1. Al₂Ga₅O₁₂Y (No. 146): vdW-DF hole effective mass (harmonic mean over directions) 3.443 m_0
2. Ca₂F₆KRb (No. 225): WC (remark: doubtful) hole effective mass (harmonic mean over directions) 3.542 m_0
3. Cd₄SeTe₃ (No. 156), -2% biaxial strain parallel to (0001): r2SCAN meta-GGA hole effective mass (harmonic mean over directions) 0.240 m_0, elastic strain energy 7.040 meV per atom, direction-averaged in-plane stress σip (positive for tension) -1.557 GPa
4. Mg₅Se₆Zn (No. 146): DFT-LDA hole effective mass (harmonic mean over directions) 0.419 m_0
5. Ge₂N₃O₄Sc₃ (No. 119): SCAN hole effective mass (harmonic mean over directions) 1.134 m_0
6. O₄SnZr (No. 5), +1.5% biaxial strain parallel to (001): r2SCAN meta-GGA (remark: doubtful) hole effective mass (harmonic mean over directions) 3.503 m_0
7. BePbSSe (No. 186): rev-vdW-DF2 (remark: doubtful: the gap is so narrow that the bands may be inverted) hole effective mass (harmonic mean over directions) 0.358 m_0
8. moissanite-6H (CSi): GLLB-SC hole effective mass (harmonic mean over directions) 0.615 m_0; vs measured: hole mass 1 m_e (6H, single overall value)